When atomic H adsorbed on Ru/Si-terminated CsCl-type RuSi(110) precovered with 16.5 Ru per nm² (0.97 nm² cell) is calculated with rev-vdW-DF2 (remark: the program warned about an electronic state), the shortest H–Ru bond length between adsorbate and surface is 1.84 Å.